clean TiN(100), reaction Ru(EtCp)2 → C14H17Ru* + H* (by C-H scission, on the surface's metal atoms; Ru(EtCp)2 = bis(ethylcyclopentadienyl)ruthenium) at a full inhibitor layer of octylphosphonic acid (bound by OctPO3H2 → PC8H18O3* + ½ H2; 5.0 per nm²), surface cell area 1.78 nm², p = 10 Pa by transition-state theory on r2SCAN+rVV10 (remark: not checked against measurements; from a constrained structure, not a true saddle; with estimated vibrations) → log10 of the probability of reaction per gas-surface collision at 250 °C -30.6